PBE gives tetragonal Au₂BC₂ (I4/mmm, No. 139) an electronic density of states near the Fermi level (within about 0.2 eV) of 0.204 states/eV per atom.

EAM (force field) predicts that monoclinic CoAu₂Cu (C2/m, No. 12) (applied [100]–[010] shear of +2.25%) has a strain energy of 0.717 meV atom⁻¹ and a shear component of the stress tensor of 0.710 GPa.

PBEsol gives trigonal CuGaS₂ (P3m1, No. 156) (biaxial ε∥ = +1%, (0001) plane) an electronic density of states near the Fermi level (within about 0.2 eV) of 0.130 states/eV per atom, a strain energy of 1.679 meV atom⁻¹ and a mean in-plane stress σ∥ (positive = tensile) of 1.469 GPa.

LDA (VWN) gives orthorhombic ZrGeO₄ (Cmmm, No. 65) a CBM effective mass of 0.37 m0.

PBE+U gives trigonal K₆TiMn₂F₁₈ (P-3m1, No. 164) a unit cell dimension a of 10.70 Å and a cell length c of 4.903 Å.

PET-MAD-S 1.6 (machine-learned potential) predicts that rhombohedral InAl₇ (R-3m, No. 166) has a formation energy per atom of 0.07 eV/atom.

PW91 gives ScGaN2 (P3m1) (remark: doubtful: it includes the strain energy of another functional's geometry) a ΔE relative to the P-3m1 configuration of 2.718 meV atom⁻¹.

PBE gives orthorhombic Ca₃Mn₂O₇ (Cmcm, No. 63) (uniaxially strained by -3.6% along [001]) a distance from calcium to the furthest atom in its first coordination sphere of 2.700 Å and an average transverse strain of 0.898 %.

MACE-MPA-0 (machine-learned potential) predicts that trigonal HfNb₂O₆ (P-3m1, No. 164) has an average volume per atom of 10.8 Å3/atom.

r2SCAN gives trigonal PbZnSe₂ (P3m1, No. 156) (remark: doubtful: it includes the strain energy of another functional's geometry) a formation energy per atom of -0.60 eV/atom.

PBE+U gives monoclinic Sr₂CoNi₂F₁₀ (C2/m, No. 12) a maximum spin magnetic moment on a single atom of 2.790 Bohr magnetons.

PBE+D3(BJ) predicts that orthorhombic Ru₂ClBr₅ (Amm2, No. 38) (uniaxially strained by -1.5% along [100]) has a distance from bromine to the furthest atom in its first coordination sphere of 2.497 Å and an average transverse strain of 0.362 %.